WTiSi2C4 (P3m1) by N12 => density of electronic states g(E) within roughly 0.2 eV on either side of the Fermi level 0.301 states/eV per atom